Ca2ZnO3 (Immm), (010) surface, 14.0 Å film
functional: r2SCAN+D3(BJ)-ATM
ionization potential: 4.33 eV

ordered Hf0.5Ti0.5N (11-20) surface (R-3m), 7.7 Å film
functional: HSE06
work function: 2.76 eV

Al3Ni2Y (P6/mmm), neutral aluminum-site vacancy (VAl) (site 1 of 2), 36-atom cell
functional: PBEsol
density of states within about 0.4 eV of the Fermi level: 0.508 states/eV per atom

Mo6KS8 (R-3)
functional: r²SCAN
density of states within about 0.4 eV of the Fermi level: 0.560 states/eV per atom

FeTa3Zr2 (R-3m)
functional: MACE-MPA-0 (machine-learned potential)
formation energy: -0.04 eV/atom

AlCo (P2_13)
functional: PET-OMat-S (machine-learned potential)
shear modulus (Hill average): 70.11 GPa
Young's modulus (Hill average): 183.3 GPa
elastic constant C11: 265.8 GPa
elastic constant C12: 104.5 GPa
elastic constant C44: 63.84 GPa
Poisson's ratio (Hill average): 0.307
experimental value: AlCo (B2, Pm-3m): Young's modulus 294 GPa

Al7Cr (Fm-3m), neutral nitrogen interstitial (N(i)), 32-atom cell
functional: LDA
density of states within about 0.4 eV of the Fermi level: 0.493 states/eV per atom
spin polarisation near the Fermi level: -3.13 %
largest spin moment on one atom: 2.526 μB

BaBiS2F (P4/nmm), (101) surface, 11.8 Å film
functional: HISS
calculated smallest direct gap: 1.071 eV

Al4NiCu3Rh4 (Amm2)
functional: N12
calculated band gap: 0.00 eV

BaAgSn (P4/nmm), (100) surface, 12.2 Å film
functional: r²SCAN
surface energy: 0.59 J/m2

CrW2V5 (100) surface (I4/mmm), 8.5 Å film
functional: r²SCAN
surface energy: 2.94 J/m2

MoPt2-type Pt2W, sodium on the tungsten site (NaW), 1 in 9
functional: r2SCAN+D3(BJ)
substitution energy: 1.33 eV